Simulation summary

RPBE ΔSCF on r²SCAN+rVV10 geometries run on Ir(111)-(2×2) with 0.25 ML of O in fcc sites, surface Ir atom (bonded to 9 Ir, and to Cl of the adsorbate; 1.2 Å below the adsorbate-free surface's top heavy atom; one of 2 alike) beside intact adsorbed InCl3, areal coverage of 0.98 per square nanometer (remark: its lab check passed, but had no case like this; partly dissociated, with a bond stretched by over 18%) finished: core-level Ir 4f7/2 binding energy (from the Fermi level, calibrated to one measured line) = 60.49 eV, core-level Ir 4f7/2 binding-energy shift (relative to the substrate's own line) = -0.32 eV